Calculated properties

the gas-phase silylation Mo((CH3)3CN)2Cl2 + Si2H6 → Mo((CH3)3CN)2(SiH3)Cl + SiH3Cl by transition-state theory with Eckart tunneling on r²SCAN-D4//ωB97X-D3(BJ) (remark: not checked against measurements) => log10 of the rate constant in cm³ molecule⁻¹ s⁻¹ (100 °C, high-pressure limit) -34.0, log10 of the rate constant in cm³ molecule⁻¹ s⁻¹ (200 °C, high-pressure limit) -30.2, log10 of the rate constant in cm³ molecule⁻¹ s⁻¹ (300 °C, high-pressure limit) -27.7, log10 of the rate constant in cm³ molecule⁻¹ s⁻¹ (400 °C, high-pressure limit) -25.8
aqueous-phase rupture of the Ge–O linkage in GeF₃-OSiH₃, a cluster mimicking the oxide on SiGe, by HF in the presence of H₃O⁺, 3 further explicit waters, etchant at 1 mol/L, its parts already together, associative path by ωB97M-V/C-PCM//B3LYP-D4 (remark: this method missed its lab check; the change with temperature is unreliable; the vibrations don't confirm a saddle) => log10 of the Eyring rate per bond in s⁻¹ (80 °C, 1 mol/L of preassociated etchant) 4.8
reaction NiCp(NO)* → Ni(Cp)* + NO* on Ni-terminated δ-Ni2Si(100) (axes b < a < c) precovered with 22.9 Ni per nm², 1.05 nm² cell by r²SCAN+rVV10//rev-vdW-DF2 (remark: the same calculation in rev-vdW-DF2 missed its lab check on clean surfaces' barriers; may include the slab's own magnetism; the barrier may be too high, as the path starts above the reactants' lowest state; the program warned about an electronic state; only an estimate, as no saddle converged) => activation barrier from the adsorbed reactant 0.64 eV
freestanding Hf₀.₅Zr₀.₅O₂ membrane with (-111) faces and 6 cation layers, derived from the monoclinic P21/c polymorph, Hf and Zr in alternate planes, bare, doped with 1 Ce for Hf per 44 Å² cell, dopants in the second cation layer by r²SCAN+rVV10 (remark: not checked against measurements) => solution energy (taking up fluorite CeO2 and giving off monoclinic HfO2) 0.880 eV per Ce, change on doping in the vacuum-level step (face near the dopants minus far face) -0.04 eV
amorphous SiO2 with 4.1 OH per nm², band of the O-H stretch of hydrogen-bonded OH bonded to Hf and Si (one mode per cell) at the reacting site before the step O-H* + O-HfBr3* → (O)2HfBr2* + HBr (earlier: HfBr4 binds at O-H and loses Br as HBr), 1.5 nm² cell by r²SCAN+rVV10 (remark: such values missed their lab check in r2SCAN+rVV10; one small patch, and a learned potential made the glass; rough for a hydrogen-bonded group) => anharmonic wavenumber (Morse estimate) 3239 cm-1
rutile MgF2 (P42/mnm), interstitial Ru, with the pure elements as reservoirs by rev-vdW-DF2 with HSE06 band edges (remark: a lower state may be missing; an unsure finite-size correction; not checked against measurements) => formation energy with Fermi level in mid gap 6.93 eV, most stable charge with Fermi level in mid gap 2 e
pristine (110) surface of rutile TiO₂, ordered monolayer of the sulfonic acid C10H5F17O3S (R-SO3H → RSO3* + H*, R = 1H,1H,2H,2H-perfluorodecyl, H* on a surface anion), 2.09 molecules per nm², 2 per cell by rev-vdW-DF2 (remark: this kind of calculation missed its lab check; sensitive to the slab's thickness; such changes were mostly too negative) => change in work function on coating (the step in the vacuum level, with no band bending) -0.09 eV
amorphous In-Ga-Zn-O (In:Ga:Zn = 3:2:1), H atom (of a hydroxyl; nearest O at 0.969 and 2.05 Å; its O has Zn at 2.03 Å (which has 4 O), In at 2.23 Å (5 O), In at 2.24 Å (6 O)) at interstitial H (charge +1; as a hydroxyl; nearest metals Zn at 2.3 Å, In at 2.4 Å, In at 2.6 Å, In at 2.7 Å and In at 3.5 Å) by LAK on r²SCAN geometries (remark: such values missed their lab check, which had only other elements; a learned potential made the glass) => quadrupole coupling C_Q of ²H 0.284 MHz, field-gradient asymmetry η 0.02
θ-aluminum(III) oxide (#12), N–vacancy defect pair (N_O–V_Al), charge -2, spin 1, on the Al site with 4 O at a mean 1.77 Å and the O site with 3 Al at a mean 1.83 Å, about Cs symmetry, nucleus: N with 2 Al at 1.93 Å, part of the defect and with the most spin by r²SCAN on HSE06 geometries => quadrupole coupling eQVzz/h of ¹⁴N -6.30 MHz, net spin on the atom (in its Voronoi cell) 1.733 electrons
wurtzite AlN (P63mc), Si on Al's site next to interstitial N, charge -1, spin 1/2, about C1 symmetry, nucleus: Al with 4 N at 1.89 to 1.93 Å, 2.7 Å from the atom with the most spin by HSE06 hybrid DFT (remark: this charge is never the stable one) => quadrupole coupling eQVzz/h of ²⁷Al -1.91 MHz, field-gradient asymmetry η 0.26, net spin on the atom (in its Voronoi cell) 0.088 electrons, net p spin on the atom (in its PAW sphere) 0.010 electrons, net d spin on the atom (in its PAW sphere) 0.012 electrons
otherwise adsorbate-free GaN(10-10) slab with an applied in-plane strain of +1.5%, reaction CH3* + H* → CH4(g) (recombinative desorption) at two bonded surface atoms (Ga-CH3 and N-H), 1.35 nm² cell by rev-vdW-DF2//r²SCAN+rVV10 (remark: not checked against measurements) => reaction energy (to the separated products) 1.47 eV, reaction energy (to the adsorbed products, before desorption) 1.28 eV, desorption energy of the gaseous product 0.19 eV
a-In-Zn-O (cation ratio In:Zn = 1:2), O atom (bonded to 1 In and 3 Zn; 3.62 Å from the defect) at an O vacancy holding one H (charge -1; as H on metal; the missing O was bonded to 4 Zn; nearest metals Zn at 1.8 Å, Zn at 1.8 Å, Zn at 2.0 Å, Zn at 2.1 Å and Zn at 2.9 Å) by LAK on r²SCAN geometries (remark: such values missed their lab check; a learned potential made the glass; it may ionize in a larger cell; metals trap two of the electrons, and in HSE06 such forms are almost never as stable as charge +1) => quadrupole coupling C_Q of ¹⁷O 2.57 MHz
aqueous-phase reaction of OH⁻ with SiH₂(SiH₃)-SiH₃ (Si cluster model) that breaks the Si-Si bond, no further explicit waters, etchant at 1 mol/L, associative path by ωB97M-V/SMD//B3LYP-D4 (remark: this method missed its lab check; with so few waters the separated reactants lie too high, so the etchant seems too reactive) => electronic energy of the reactant complex relative to the separated reactants -8.3 kJ/mol, electronic energy of the first transition state relative to the separated reactants (Si-O forms) -7.3 kJ/mol, electronic energy of the first intermediate relative to the separated reactants (adduct) -53.8 kJ/mol, electronic energy of the second intermediate relative to the separated reactants (with the bond broken and a new group on the center) -53.9 kJ/mol, electronic energy of the third transition state relative to the separated reactants (H transfer) -35.2 kJ/mol, electronic energy of the product complex relative to the separated reactants -117.9 kJ/mol
gallium monoarsenide, Ga–H defect pair (Ga_As–Hᵢ), net spin 0 μB at charge +1 and 1 μB at charge 0 by DD-r²SCAN (remark: the spin is unsure; such values missed their lab check) => vertical emission energy if radiative (electron capture at charge +1) 0.83 eV, vertical photoionization energy (hole release from charge +1) 0.52 eV
diamond cubic Si (Fd-3m), Ga on Si's site next to interstitial Co, charge 0, spin 1, about C3v symmetry, nucleus: Si with 4 Si at 2.35 to 2.36 Å, 4.52 Å from the atom with the most spin, mean of 3 alike by HSE06 hybrid DFT (remark: the isotropic part lacks core polarization) => principal ²⁹Si hyperfine value (smallest in size) -3.36 MHz, principal ²⁹Si hyperfine value (middle in size) -3.49 MHz, principal ²⁹Si hyperfine value (largest in size) -4.77 MHz
encounter complex of Co(acac)2 and CH₃CH(CH₃)OH prior to gas-phase protonolysis of an acac ligand, forming Co(CH₃CH(CH₃)O)(acac) + Hacac, quartet; Hacac: acetylacetone (enol), acac: acetylacetonate by PBE0-D3(BJ)//ωB97X-D3(BJ) (remark: not checked against measurements) => enthalpy at 298 K relative to the separated reactants -26.6 kJ/mol
ditantalum carbide (#164), Fe diffusion via vacancies, on Ta's site, paired with a vacancy of Ta by PBEsol on r²SCAN geometries (remark: not checked against measurements) => solute-vacancy binding energy (positive if they attract) 0.51 eV
rutile germanium(IV) oxide (#136), N–N defect pair (N_O–N_O), charge -1, spin 1/2, about C1 symmetry, nucleus: O with 3 Ge at 1.86 to 2.00 Å, 2.68 Å from the atom with the most spin by DD-PBE0 on HSE06 geometries => isotropic ¹⁷O hyperfine coupling a -3.23 MHz, axial ¹⁷O hyperfine coupling b (A∥ = a + 2b) -2.62 MHz, quadrupole coupling eQVzz/h of ¹⁷O 7.89 MHz, net spin on the atom (in its Voronoi cell) 0.013 electrons
aluminium (#225), I randomly substituted for Al, 2.9 per 100 lattice sites by DFT (PBEsol) (remark: many defects may have changed form on relaxing; a cell changed shape, which a film might not allow) => density 2.93 g/cm³, volume change from the perfect crystal with as many sites (uncertain by 0.5 points or more) 4.3 %
the reaction AlCl3* → AlCl2* + Cl* on Al/Ni-terminated NiAl(110) precovered with 1.2 iPr-amd per nm², 1.64 nm² cell, iPr-amd: N,N'-diisopropylacetamidinate by RPBE//rev-vdW-DF2 (remark: the barrier may be too high, as the path starts above the reactants' lowest state; the reactant is unbound in this method, so this means little) => activation barrier from the adsorbed reactant 0.17 eV
the gas-phase dissociation LaCl2(NHtBu)⁻ → LaCl2⁻ + NHtBu by ωB97M-V//ωB97X-D3(BJ) (remark: not checked against measurements) => dissociation energy at 0 K 3.67 eV
m-hafnium(IV) oxide, Nb–Si defect pair (Nb_Hf–Si_Hf), in its lowest form at each charge by DD-r²SCAN (remark: the supercell may bias an open shell's anisotropy; not checked against measurements) => slope of the formation energy with tensile biaxial strain in the (001) plane (charge 0) 122 meV/%, slope of the formation energy with tensile strain under uniaxial stress along [100] (charge 0) -47 meV/%
the gas-phase ion-pair formation e⁻ + LaCl3(thf) → LaCl2(thf)⁺ + Cl⁻ + e⁻, thf: tetrahydrofuran by PBE0-D3(BJ)//ωB97X-D3(BJ) (remark: not checked against measurements) => thermochemical threshold energy at 0 K 6.90 eV
amorphous In-Ga-Zn-O (In:Ga:Zn = 1:4:1), O atom (bonded to 1 In, 1 Ga and 1 Zn; 3.35 Å from the defect) at interstitial H (charge -1; as a hydroxyl; nearest metals Ga at 2.4 Å, Ga at 2.4 Å, Ga at 2.5 Å, In at 2.6 Å and Ga at 2.8 Å) by r2SCAN meta-GGA (remark: not checked against measurements; a learned potential made the glass; metals trap two of the electrons, and in HSE06 such forms are almost never as stable as charge +1; includes a lasting rearrangement of the glass; without the cell's charged background, about 0.2 eV higher per unit of positive charge; with the core hole its sign may differ) => initial-state O 1s binding-energy shift (relative to its element's mean in the defect-free film) -0.57 eV, initial-state O 1s binding-energy shift (relative to the same atom without the defect) -0.16 eV